DFT results

Crystal	Space group	Method	Remark	Zone-center TO phonon frequency [cm^-1]
orthorhombic yttrium orthoferrite	Pnma, #62	PBE0	the highest polar mode's	556